Computed values

Crystal, Space group, Case, Theory, ΔHf [eV atom⁻¹], measured
Rh16Sn6Si7, Fm-3m, -, DFT (r2SCAN), -0.53, -
MgAlGe, P4/nmm, -, DFT (PBE), -0.06, -
strontium manganese germanide SrMnGe, No. 129, NSP calculation, DFT (r2SCAN), -0.01, -
potassium zinc gallium antimonide K3Zn2GaSb3, No. 157, -, r²SCAN+rVV10, -0.41, -
barium silver scandium sulfide BaAg2Sc2S5, No. 123, -, DFT (r2SCAN), -1.49, -
erbium nickel germanide ErNiGe, No. 62, -, DFT (PBE), -0.81, -
zinc vanadium oxide ZnVO3, No. 63, -, DFT (r2SCAN), -2.23, -
tungsten rhenium aluminum carbide W4ReAlC6, No. 166, NSP calculation, DFT (r2SCAN), -0.03, -
lucabindiite (KAs4O6Cl), -, -, r²SCAN+rVV10, -1.48, -
V5NiGa2, P-4m2, -, DFT (r2SCAN), -0.25, -
KPt3CuAg intermetallic, No. 191, -, DFT (r2SCAN), -0.13, -
potassium palladium rhodium fluoride K2PdRhF6, No. 83, -, DFT (r2SCAN), -2.11, -
SrTeO3, P213, -, DFT (PBE), -1.92, -
InZnI4Br, No. 146, -, r²SCAN+U+rVV10, -0.60, -
Zn3B2O6, No. 5, -, r²SCAN+U, -2.12, -
PaTaO5, C2/c, -, r²SCAN+rVV10, -3.51, -
lithium carbide LiC, No. 71, -, DFT (PBE), 0.00, "formation enthalpy -59.5 kJ/mol for Li2C2 (orthorhombic, 298.15 K)"
cesium sodium thorium fluoride CsNaThF6, No. 38, -, hybrid DFT (HSE06), -3.61, -
CsLiPt intermetallic, No. 194, -, r²SCAN+rVV10, -0.10, -
LaNi2Ge2, I4/mmm, no spin, DFT (r2SCAN), -0.70, -
MgSr2IF5, No. 12, -, DFT (r2SCAN), -3.64, -
LiTaB2O6, No. 148, -, DFT (r2SCAN), -2.73, -
NaMoF4, P-1, -, DFT (r2SCAN), -2.75, -
zirconium cobalt silicide ZrCoSi, No. 62, NSP calculation, DFT (r2SCAN), -0.81, -